We ran DFT (r2SCAN) on Bi substituting for Ta in TaSi2 in P3112 (1 in 9) and found that its D(E) averaged from about 0.4 eV below to about 0.4 eV above EF is 0.299 states/eV per atom.
We ran DFT (r2SCAN) on a Fe substitutional on Os (FeOs) in potassium hexabromoosmate in I4/m (1/4 substitution) and found that its D(E) averaged from about 0.4 eV below to about 0.4 eV above EF is 0.285 states/eV per atom, its spin polarization ratio near the Fermi energy is -98.64 %, its total spin magnetic moment of the cell is 12 μB and its largest atomic spin magnetic moment is 3.997 μB.
When a neutral Ga vacancy (VGa) (site 4 of 4) in Sc2ZrGa9 in P4/mmm (24-atom supercell) is calculated with DFT (r2SCAN), the D(E) averaged from about 0.4 eV below to about 0.4 eV above EF is 0.324 states/eV per atom.
We ran hybrid DFT (HSE06) on silver metavanadate in Im-3 (remark: doubtful: the average over energy may be far from the value at the Fermi level itself, and can even change the other way) and found that its D(E) averaged from about 0.4 eV below to about 0.4 eV above EF is 0.122 states/eV per atom.
When an Al substitutional on As (AlAs) (next to 6 Os and 3 Zr) in ZrOsAs in P31m (1/9 substitution) is calculated with DFT (r2SCAN) (remark: doubtful: the cells may differ in a second way, such as a distortion that only some of them made, so their differences needn't come from the stated change), the D(E) averaged from about 0.4 eV below to about 0.4 eV above EF is 0.411 states/eV per atom.
We ran DFT (r2SCAN) on In2AlAsSb2 in F222 and found that its D(E) averaged from about 0.4 eV below to about 0.4 eV above EF is 0.381 states/eV per atom.
When VMoIr10 in Imm2 is calculated with rSCAN, the D(E) averaged from about 0.4 eV below to about 0.4 eV above EF is 0.826 states/eV per atom.
We ran GFN1-xTB (tight binding) on a neutral Si vacancy (VSi) (site 6 of 7) in TaSi7C8 in Cm (32-atom supercell) and found that its D(E) averaged from about 0.4 eV below to about 0.4 eV above EF is 0.274 states/eV per atom.
When Mo3WCr2Pd2N2 in Fmmm is calculated with DFT (r2SCAN) (remark: doubtful), the D(E) averaged from about 0.4 eV below to about 0.4 eV above EF is 0.791 states/eV per atom, the spin polarization ratio near the Fermi energy is 9.68 %, the largest atomic spin magnetic moment is 2.572 μB and the formation energy referenced to the P4/mmm phases of Mo2CrPdN and W2CrPdN is -16.74 meV/atom.
When HfSn2S2Te3Se in Cm is calculated with r2SCAN+D3(BJ), the D(E) averaged from about 0.4 eV below to about 0.4 eV above EF is 0.311 states/eV per atom.
When a neutral Fe vacancy (VFe) in Fe4Co4Ni5 in I4/m (26-atom supercell) is calculated with HSE12s, the D(E) averaged from about 0.4 eV below to about 0.4 eV above EF is 0.174 states/eV per atom, the spin polarization ratio near the Fermi energy is 19.48 %, the total spin magnetic moment of the cell is 48.21 μB and the largest atomic spin magnetic moment is 3.446 μB.
We ran DFT (PBEsol) on a neutral Ge vacancy (site 2 of 4) in Ge4Si11C in Cm (32-atom cell) and found that its D(E) averaged from about 0.4 eV below to about 0.4 eV above EF is 0.185 states/eV per atom.
When Y9Al3S2O in P-3m1 is calculated with DFT (PBEsol), the D(E) averaged from about 0.4 eV below to about 0.4 eV above EF is 0.594 states/eV per atom, the polycrystalline shear modulus in the Voigt-Reuss-Hill approximation is 43.62 GPa, the polycrystalline Young's modulus (Hill) is 110.3 GPa, the highest Γ-point phonon frequency of the simulation cell is 437.8 cm-1, the Poisson's ratio (Voigt–Reuss–Hill average) is 0.264 and the polycrystalline longitudinal sound velocity is 5.549 km s⁻¹.
When a Sc substitutional on W (Sc(W)) in WV2O6 in P42/mnm (1/4 substitution) is calculated with DFT (r2SCAN), the D(E) averaged from about 0.4 eV below to about 0.4 eV above EF is 0.349 states/eV per atom, the spin polarization ratio near the Fermi energy is 99.54 %, the total spin magnetic moment of the cell is 13 μB and the largest atomic spin magnetic moment is 1.516 μB.
We ran DFT (r2SCAN) on a Ta substitutional on Re (TaRe) in a sheet of ZrReS4 (1/6 substitution) and found that its D(E) averaged from about 0.4 eV below to about 0.4 eV above EF is 0.344 states/eV per atom.
We ran DFT (PBEsol) on Ta substituting for Hf in Hf4SiP in P4/mcc (1 in 16) and found that its D(E) averaged from about 0.4 eV below to about 0.4 eV above EF is 0.422 states/eV per atom.
We ran DFT (LDA) on Mg3SiGe in Pmc21 and found that its D(E) averaged from about 0.4 eV below to about 0.4 eV above EF is 0.287 states/eV per atom.
We ran DFT (PBEsol) on an Ir substitutional on Al (IrAl) in purple plague (AuAl2) in Fm-3m (1/16 substitution) and found that its D(E) averaged from about 0.4 eV below to about 0.4 eV above EF is 0.354 states/eV per atom.
We ran DFT (PBEsol) on neutral Al on the Sb site (AlSb) (next to 1 Al and 3 In) in InAl2PSb2 in P3m1 (54-atom supercell) and found that its D(E) averaged from about 0.4 eV below to about 0.4 eV above EF is 0.104 states/eV per atom.
When a Ta substitutional on Ti (TaTi) (12-fold site) in Ti6Ga2C in P4/mmm (1/24 substitution) is calculated with DFT (r2SCAN), the D(E) averaged from about 0.4 eV below to about 0.4 eV above EF is 0.923 states/eV per atom.
When La3AlO in Pm-3m is calculated with DFT (PBEsol), the D(E) averaged from about 0.4 eV below to about 0.4 eV above EF is 0.682 states/eV per atom.
When Hf2Fe2IrRhIn2 in P-4m2 is calculated with TPSS, the D(E) averaged from about 0.4 eV below to about 0.4 eV above EF is 0.379 states/eV per atom.
We ran HISS on a Nb substitutional on Sc (NbSc) in MgSc2Si2 in P4/mbm (1/12 substitution) and found that its D(E) averaged from about 0.4 eV below to about 0.4 eV above EF is 0.245 states/eV per atom.
We ran r2SCAN+rVV10 on HfZrO in P2/m and found that its D(E) averaged from about 0.4 eV below to about 0.4 eV above EF is 0.384 states/eV per atom and its formation energy referenced to the Pnnm phases of Zr2O and Hf2O is 4.170 meV/atom.
When Sn substituting for P in In2PSb in P3m1 (1 in 9) is calculated with hybrid DFT (HSE06), the D(E) averaged from about 0.4 eV below to about 0.4 eV above EF is 0.147 states/eV per atom.
When Mg substituting for Cu (site 1 of 2) in Cu2ZnSnO4 in Pmm2 (1 in 8) is calculated with r2SCAN+D3(BJ)-ATM (remark: doubtful: the cells may differ in a second way, such as a distortion that only some of them made, so their differences needn't come from the stated change), the D(E) averaged from about 0.4 eV below to about 0.4 eV above EF is 0.101 states/eV per atom.
We ran hybrid DFT (HSE06) on Ca4SnP in P4/mmm and found that its D(E) averaged from about 0.4 eV below to about 0.4 eV above EF is 0.326 states/eV per atom.
When A15 Nb3Pb is calculated with DFT (r2SCAN), the D(E) averaged from about 0.4 eV below to about 0.4 eV above EF is 1.109 states/eV per atom and the highest Γ-point phonon frequency of the simulation cell is 183.1 cm-1.
When an In substitutional on Mg (InMg) in Mg2Fe3P in R-3m (25% In doping) is calculated with DFT (LDA) (remark: not the ground state), the D(E) averaged from about 0.4 eV below to about 0.4 eV above EF is 0.791 states/eV per atom, the spin polarization ratio near the Fermi energy is -30.91 %, the total spin magnetic moment of the cell is 8.263 μB and the largest atomic spin magnetic moment is 1.435 μB.
When a neutral Ir vacancy (VIr) (13-fold site) in Ir3Ge in I4/mcm (32-atom supercell) is calculated with BLYP, the D(E) averaged from about 0.4 eV below to about 0.4 eV above EF is 0.737 states/eV per atom.
When ZrTiCu2Si4 in P4mm is calculated with MS-B86bl, the D(E) averaged from about 0.4 eV below to about 0.4 eV above EF is 0.394 states/eV per atom.
When Ta substituting for Zr (15-fold site) in MgZr3N in Cmcm (1 in 18) is calculated with hybrid DFT (HSE06), the D(E) averaged from about 0.4 eV below to about 0.4 eV above EF is 0.443 states/eV per atom.